Calculated properties

Task: estimate the HISS result for Au8 Ge1 Sb4 Si1 Sn2 (space group C2/m).
Answer: theoretical band gap 0.00 eV

Q: What does r²SCAN give for a neutral H interstitial in Sr2PdGa3 (space group P-6m2) (24-atom cell, from the pure elements)?
A: The energy of formation is -0.30 eV.

Q: What does MACE-MPA-0 (machine-learned potential) give for Pd13 Si2 (space group P-1)?
A: The V/N is 15.1 A^3/atom.

Task: estimate the GGA-PBEsol result for H2 Rb2 Te1 (space group C2/c) (remark: doubtful).
Answer: harmonic mean of the directional hole effective masses 2.733 m₀